Calculated properties

With PBEsol + non-self-consistent spin-orbit coupling on rescaled r2SCAN geometries, we obtain for a free-standing 1.06 nm thick (110) film of IrAl (Pm-3m) (5 atomic layers, with 7.9 Cl atoms/nm² adsorbed in an ordered layer on the top face, 300 K, current along [1-10]) (remark: not checked against measurements; the adsorbed atoms are so close that they probably repel and overlap) a conductance per unit width in the ballistic limit of 4.75 G₀/nm, a Sharvin conductance per unit area of 0.348 ×10¹⁵ S/m², a per-area ballistic conductance ratio (G/A)/(G/A)_bulk of 1.14, a σ/σ_bulk in the constant relaxation time approximation with τ = τ_bulk of 0.756 and a fraction of the adsorbate-free film's ballistic conductance along the same lattice direction of 0.914.
Calculations on a free-standing 0.43 nm thick (0001) film of Os (P63/mmc) (2 atomic layers, 300 K, current along [11-20]) with PBEsol + non-self-consistent spin-orbit coupling on rescaled r2SCAN geometries (remark: not checked against measurements) yield a width-normalised ballistic conductance for a chemical potential shift of -0.2 eV of 7.61 G₀/nm, a width-normalised ballistic conductance for a chemical potential shift of -0.1 eV of 8.09 G₀/nm, a width-normalised ballistic conductance for a chemical potential shift of +0.1 eV of 9.74 G₀/nm and a width-normalised ballistic conductance for a chemical potential shift of +0.2 eV of 10.4 G₀/nm.
With r²SCAN, we obtain for a freestanding 2.45-nm-thick (111)-oriented thin film of cobalt disilicide (Fm-3m) (slab of 24 atomic planes cleaved to leave Si 0.77 Å above the underlying Co plane on each face, conduction along [10-1] at 300 K) (remark: not checked against measurements) a conductance per unit width in the ballistic limit of 24.5 G₀/nm, a Sharvin conductance per unit area of 0.773 ×10¹⁵ S/m², a per-area ballistic conductance ratio (G/A)/(G/A)_bulk of 0.968 and a σ/σ_bulk in the constant relaxation time approximation with τ = τ_bulk of 0.776.
Calculations on a free-standing 0.23 nm thick (110) film of WSi2 (I4/mmm) (1 atomic layer, 300 K, current along [1-1-1]) with RPBE on rescaled r2SCAN geometries (remark: not checked against measurements) yield a width-normalised ballistic conductance for a chemical potential shift of -0.2 eV of 4.60 G₀/nm, a width-normalised ballistic conductance for a chemical potential shift of -0.1 eV of 4.85 G₀/nm, a width-normalised ballistic conductance for a chemical potential shift of +0.1 eV of 4.85 G₀/nm and a width-normalised ballistic conductance for a chemical potential shift of +0.2 eV of 4.51 G₀/nm.
With RPBE on rescaled r2SCAN geometries, we obtain for a freestanding 1.71-nm-thick (0001)-oriented thin film of ruthenium metal (P6_3/mmc) (slab of 8 atomic layers, ordered H adlayer (7.9 atoms/nm²) on the top surface, 300 K, transport along [11-20]) (remark: not checked against measurements) a width-normalised ballistic conductance for a chemical potential shift of -0.2 eV of 29.3 G₀/nm, a width-normalised ballistic conductance for a chemical potential shift of -0.1 eV of 29.6 G₀/nm, a width-normalised ballistic conductance for a chemical potential shift of +0.1 eV of 30.7 G₀/nm and a width-normalised ballistic conductance for a chemical potential shift of +0.2 eV of 33.5 G₀/nm.
Calculations on a freestanding 0.49-nm-thick (110)-oriented thin film of cobalt (Fm-3m) (thickness 4 ML, temperature 300 K, current direction [001]) with RPBE on rescaled PBEsol geometries (remark: not checked against measurements) yield a width-normalised ballistic conductance for a chemical potential shift of -0.2 eV of 8.00 G₀/nm, a width-normalised ballistic conductance for a chemical potential shift of -0.1 eV of 9.06 G₀/nm, a width-normalised ballistic conductance for a chemical potential shift of +0.1 eV of 8.14 G₀/nm and a width-normalised ballistic conductance for a chemical potential shift of +0.2 eV of 9.14 G₀/nm.
With PBEsol + non-self-consistent spin-orbit coupling on rescaled r2SCAN geometries, we obtain for a freestanding 1.27-nm-thick (10-10)-oriented thin film of tantalum mononitride (P-6m2) (10 atomic layers thick, inequivalent surfaces, Ta termination on top, current in the [1-210] direction at 300 K) (remark: not checked against measurements; a slightly lower magnetic state may exist) a width-normalised ballistic conductance for a chemical potential shift of -0.2 eV of 9.71 G₀/nm, a width-normalised ballistic conductance for a chemical potential shift of -0.1 eV of 9.53 G₀/nm, a width-normalised ballistic conductance for a chemical potential shift of +0.1 eV of 7.31 G₀/nm and a width-normalised ballistic conductance for a chemical potential shift of +0.2 eV of 6.85 G₀/nm.
Calculations on a freestanding 1.09-nm-thick (110)-oriented thin film of iridium (Fm-3m) (slab of 8 atomic layers, ordered Cl adlayer (9.5 atoms/nm²) on the top surface, 300 K, transport along [1-10]) with r²SCAN (remark: not checked against measurements; magnetic here, unlike the bulk, perhaps spuriously; functionals differ widely on its moments; the adsorbed atoms are so close that they probably repel and overlap) yield a width-normalised ballistic conductance for a chemical potential shift of -0.2 eV of 19.3 G₀/nm, a width-normalised ballistic conductance for a chemical potential shift of -0.1 eV of 18.9 G₀/nm, a width-normalised ballistic conductance for a chemical potential shift of +0.1 eV of 21.1 G₀/nm and a width-normalised ballistic conductance for a chemical potential shift of +0.2 eV of 21.8 G₀/nm.
With r²SCAN, we obtain for a freestanding 0.18-nm-thick (111)-oriented thin film of molybdenum (Im-3m) (thickness 2 ML, temperature 300 K, current direction [1-21]) (remark: not checked against measurements; magnetic here, unlike the bulk, perhaps spuriously) a width-normalised ballistic conductance for a chemical potential shift of -0.2 eV of 0.000 G₀/nm, a width-normalised ballistic conductance for a chemical potential shift of -0.1 eV of 0.000 G₀/nm, a width-normalised ballistic conductance for a chemical potential shift of +0.1 eV of 0.000 G₀/nm and a width-normalised ballistic conductance for a chemical potential shift of +0.2 eV of 0.000 G₀/nm.
Calculations on a freestanding 0.74-nm-thick (111)-oriented thin film of nickel monoaluminide (Pm-3m) (9-atomic-layer slab, Al termination on both surfaces, ordered N overlayer adsorbed on the upper one at a coverage of 7.1 atoms/nm², 300 K, current ∥ [1-21]) with PBEsol on rescaled r2SCAN geometries (remark: not checked against measurements) yield a conductance per unit width in the ballistic limit of 6.73 G₀/nm, a Sharvin conductance per unit area of 0.701 ×10¹⁵ S/m², a per-area ballistic conductance ratio (G/A)/(G/A)_bulk of 0.668, a σ/σ_bulk in the constant relaxation time approximation with τ = τ_bulk of 0.398 and a fraction of the adsorbate-free film's ballistic conductance along the same lattice direction of 0.707.
Calculations on a free-standing 1.07 nm thick (100) film of Cu (Fm-3m) (6 atomic layers, with 7.8 O atoms/nm² adsorbed in an ordered layer on the top face, 300 K, current along [011]) with r²SCAN (remark: not checked against measurements) yield a width-normalised ballistic conductance for a chemical potential shift of -0.2 eV of 11.9 G₀/nm, a width-normalised ballistic conductance for a chemical potential shift of -0.1 eV of 12.0 G₀/nm, a width-normalised ballistic conductance for a chemical potential shift of +0.1 eV of 12.7 G₀/nm and a width-normalised ballistic conductance for a chemical potential shift of +0.2 eV of 11.4 G₀/nm.
Calculations on a freestanding 0.75-nm-thick (100)-oriented thin film of ruthenium aluminide (Pm-3m) (5-atomic-layer slab, Al termination on both surfaces, ordered N overlayer adsorbed on the upper one at a coverage of 5.6 atoms/nm², 300 K, current ∥ [010]) with PBEsol on rescaled r2SCAN geometries (remark: not checked against measurements) yield a conductance per unit width in the ballistic limit of 6.72 G₀/nm, a Sharvin conductance per unit area of 0.700 ×10¹⁵ S/m², a per-area ballistic conductance ratio (G/A)/(G/A)_bulk of 0.547, a σ/σ_bulk in the constant relaxation time approximation with τ = τ_bulk of 0.537 and a fraction of the adsorbate-free film's ballistic conductance along the same lattice direction of 1.37.
With RPBE on rescaled r2SCAN geometries, we obtain for a freestanding 1.24-nm-thick (111)-oriented thin film of nickel disilicide (Fm-3m) (12 atomic layers, Si termination top and bottom, bulk-truncated d_12(Si–Ni) = 0.78 Å, ordered F adatoms (8 nm⁻²) on the top face only, 300 K, I ∥ [1-21]) (remark: not checked against measurements) a width-normalised ballistic conductance for a chemical potential shift of -0.2 eV of 8.03 G₀/nm, a width-normalised ballistic conductance for a chemical potential shift of -0.1 eV of 7.49 G₀/nm, a width-normalised ballistic conductance for a chemical potential shift of +0.1 eV of 8.39 G₀/nm and a width-normalised ballistic conductance for a chemical potential shift of +0.2 eV of 8.67 G₀/nm.
With PBEsol on rescaled r2SCAN geometries, we obtain for a freestanding 0.62-nm-thick (010)-oriented thin film of titanium disilicide (Fddd) (a < b < c, 9 atomic layers thick, both surfaces Si-terminated, cut 0.72 Å above the next Ti plane, T = 300 K, transport along [100]) (remark: not checked against measurements) a conductance per unit width in the ballistic limit of 3.99 G₀/nm, a Sharvin conductance per unit area of 0.503 ×10¹⁵ S/m², a per-area ballistic conductance ratio (G/A)/(G/A)_bulk of 0.748 and a σ/σ_bulk in the constant relaxation time approximation with τ = τ_bulk of 0.454.
Calculations on a freestanding 0.67-nm-thick (010)-oriented thin film of nickel monosilicide (Pnma) (thickness 4 ML, temperature 300 K, current direction [001]) with r²SCAN (remark: not checked against measurements) yield a conductance per unit width in the ballistic limit of 4.21 G₀/nm, a Sharvin conductance per unit area of 0.489 ×10¹⁵ S/m², a per-area ballistic conductance ratio (G/A)/(G/A)_bulk of 0.973 and a σ/σ_bulk in the constant relaxation time approximation with τ = τ_bulk of 0.643.
Calculations on a free-standing 1.1 nm thick (100) film of CoSi (P213) (20 atomic layers, both faces Co/Si-terminated and cut 1.32 Å above the next Co/Si layer, 300 K, current along the less conductive in-plane <100> axis) with PBEsol on rescaled r2SCAN geometries (remark: not checked against measurements; functionals differ widely on its moments) yield a width-normalised ballistic conductance for a chemical potential shift of -0.2 eV of 4.42 G₀/nm, a width-normalised ballistic conductance for a chemical potential shift of -0.1 eV of 5.06 G₀/nm, a width-normalised ballistic conductance for a chemical potential shift of +0.1 eV of 4.78 G₀/nm and a width-normalised ballistic conductance for a chemical potential shift of +0.2 eV of 6.03 G₀/nm.
Calculations on a freestanding 1.43-nm-thick (0001)-oriented thin film of molybdenum phosphide (P-6m2) (9 atomic layers, Mo-terminated on both sides, T = 300 K, transport along [1-100]) with PBEsol + non-self-consistent spin-orbit coupling on rescaled r2SCAN geometries (remark: not checked against measurements) yield a conductance per unit width in the ballistic limit of 11.0 G₀/nm, a Sharvin conductance per unit area of 0.601 ×10¹⁵ S/m², a per-area ballistic conductance ratio (G/A)/(G/A)_bulk of 0.970 and a σ/σ_bulk in the constant relaxation time approximation with τ = τ_bulk of 0.563.
With PBEsol on rescaled r2SCAN geometries, we obtain for a freestanding 0.84-nm-thick (0001)-oriented thin film of vanadium disilicide (P6_222) (thickness 4 ML, temperature 300 K, current direction [11-20]) (remark: not checked against measurements) a width-normalised ballistic conductance for a chemical potential shift of -0.2 eV of 4.91 G₀/nm, a width-normalised ballistic conductance for a chemical potential shift of -0.1 eV of 5.06 G₀/nm, a width-normalised ballistic conductance for a chemical potential shift of +0.1 eV of 4.84 G₀/nm and a width-normalised ballistic conductance for a chemical potential shift of +0.2 eV of 4.50 G₀/nm.
With PBEsol + non-self-consistent spin-orbit coupling on rescaled r2SCAN geometries, we obtain for a freestanding 0.67-nm-thick (110)-oriented thin film of rhodium metal (Fm-3m) (thickness 5 ML, temperature 300 K, current direction [001]) (remark: not checked against measurements; functionals differ widely on its moments) a conductance per unit width in the ballistic limit of 12.2 G₀/nm, a Sharvin conductance per unit area of 1.41 ×10¹⁵ S/m², a per-area ballistic conductance ratio (G/A)/(G/A)_bulk of 0.601 and a σ/σ_bulk in the constant relaxation time approximation with τ = τ_bulk of 0.295.
Calculations on a freestanding 1.18-nm-thick (001)-oriented thin film of niobium arsenide (I4_1md) (asymmetric slab of 8 atomic layers, ordered N adlayer (8.3 atoms/nm²) on the Nb-terminated top surface, 300 K, transport along the higher-conductivity in-plane <100> direction) with RPBE on rescaled r2SCAN geometries (remark: not checked against measurements) yield a width-normalised ballistic conductance for a chemical potential shift of -0.2 eV of 7.58 G₀/nm, a width-normalised ballistic conductance for a chemical potential shift of -0.1 eV of 7.73 G₀/nm, a width-normalised ballistic conductance for a chemical potential shift of +0.1 eV of 4.96 G₀/nm and a width-normalised ballistic conductance for a chemical potential shift of +0.2 eV of 4.37 G₀/nm.
With RPBE on rescaled r2SCAN geometries, we obtain for a freestanding 0.7-nm-thick (110)-oriented thin film of tantalum metal (Im-3m) (thickness 3 ML, temperature 300 K, current direction [1-1-1]) (remark: not checked against measurements) a conductance per unit width in the ballistic limit of 12.9 G₀/nm, a Sharvin conductance per unit area of 1.41 ×10¹⁵ S/m², a per-area ballistic conductance ratio (G/A)/(G/A)_bulk of 0.836 and a σ/σ_bulk in the constant relaxation time approximation with τ = τ_bulk of 0.730.
With PBEsol + non-self-consistent spin-orbit coupling on rescaled r2SCAN geometries, we obtain for a freestanding 0.49-nm-thick (100)-oriented thin film of PtAl (P2_13) (thickness: 4 atomic layers, termination on both faces: Al/Pt cut 0.92 Å above the next Al/Pt layer, temperature: 300 K, current direction: less conductive in-plane <100>) (remark: not checked against measurements) a conductance per unit width in the ballistic limit of 3.81 G₀/nm, a Sharvin conductance per unit area of 0.606 ×10¹⁵ S/m², a per-area ballistic conductance ratio (G/A)/(G/A)_bulk of 3.06 and a σ/σ_bulk in the constant relaxation time approximation with τ = τ_bulk of 3.98.
With RPBE on rescaled r2SCAN geometries, we obtain for a freestanding 0.46-nm-thick (111)-oriented thin film of tungsten (Im-3m) (thickness 5 ML, temperature 300 K, current direction [1-21]) (remark: not checked against measurements; very sensitive to the Fermi level) a width-normalised ballistic conductance for a chemical potential shift of -0.2 eV of 4.18 G₀/nm, a width-normalised ballistic conductance for a chemical potential shift of -0.1 eV of 3.94 G₀/nm, a width-normalised ballistic conductance for a chemical potential shift of +0.1 eV of 1.40 G₀/nm and a width-normalised ballistic conductance for a chemical potential shift of +0.2 eV of 2.39 G₀/nm.